Computed values

HSE06@PBE run on SiGe5N8 in Pm, +1.5% uniaxial strain along [001] finished: calculated E_gap = 3.92 eV